| Crystal | System | Method | Remark | Result |
|---|---|---|---|---|
| amorphous Ga-Zn oxide (Ga:Zn = 5:1) | Ga atom (bonded to 4 O; to 5 O without the defect; 2.38 Å from the defect) at an O vacancy (charge +2; the missing O was bonded to 3 Ga; nearest metals Ga at 2.2 Å, Ga at 2.3 Å, Ga at 2.4 Å, Ga at 2.9 Å and Ga at 3.3 Å) | LAK on r²SCAN geometries | such values missed their lab check; a learned potential made the glass | ⁷¹Ga QCC (C_Q) 15.0 MHz |
| a-Ga-Zn-O (cation ratio Ga:Zn = 2:1) | Ga atom (bonded to 5 O; to 4 O without the defect; 3.77 Å from the defect) at an O vacancy (charge 0; the missing O was bonded to 2 Ga and 1 Zn; nearest metals Ga at 1.5 Å, Ga at 1.6 Å, Zn at 2.4 Å, Zn at 3.1 Å and Ga at 3.2 Å) | HSE06 on r²SCAN geometries | such values missed their lab check; a learned potential made the glass | ⁷¹Ga QCC (C_Q) 18.2 MHz |
| amorphous In-Ga oxide (In:Ga = 1:5) | Ga atom (bonded to 5 O; to 6 O without the defect; 2.85 Å from the defect) at an O vacancy holding two H (charge +2; as one H on metal and a hydroxyl; the missing O was bonded to 1 In and 2 Ga; nearest metals Ga at 1.8 Å, Ga at 1.9 Å, In at 2.3 Å, Ga at 3.1 Å and Ga at 3.3 Å) | HSE06 on r²SCAN geometries | such values missed their lab check; a learned potential made the glass | ⁷¹Ga QCC (C_Q) 31.3 MHz |
| a-Ga-Zn-O (cation ratio Ga:Zn = 1:1) | Ga atom (bonded to 4 O; 2.60 Å from the defect) at interstitial H (charge -1; as a hydroxyl; nearest metals Zn at 2.4 Å, Ga at 2.5 Å, Ga at 2.6 Å, Zn at 2.6 Å and Ga at 2.9 Å) | r2SCAN | such values missed their lab check; a learned potential made the glass; metals trap two of the electrons | ⁷¹Ga QCC (C_Q) 18.8 MHz; EFG tensor asymmetry 0.40 |